Computed values

a-GaZnO (Ga:Zn = 5:1), O atom (bonded to 3 Ga; 3.79 Å from the defect) at interstitial H (charge +1; as a hydroxyl; nearest metals Ga at 2.4 Å, Ga at 2.4 Å, Ga at 2.4 Å, Ga at 2.5 Å and Ga at 2.9 Å) / HSE06 on r²SCAN geometries (remark: such values missed their lab check; a learned potential made the glass) / nuclear quadrupole coupling constant C_Q of ¹⁷O 5.29 MHz
amorphous 2:3:1 indium-gallium-zinc oxide, O atom (bonded to 2 In and 1 Ga; to 2 In and 2 Ga without the defect; 3.11 Å from the defect) at interstitial H (charge +1; as a hydroxyl; nearest metals Ga at 2.6 Å, Zn at 2.6 Å, In at 2.7 Å, In at 2.7 Å and In at 2.7 Å) / LAK on r²SCAN geometries (remark: such values missed their lab check; a learned potential made the glass; the structure isn't a minimum in HSE06; includes a lasting rearrangement of the glass) / nuclear quadrupole coupling constant C_Q of ¹⁷O 5.03 MHz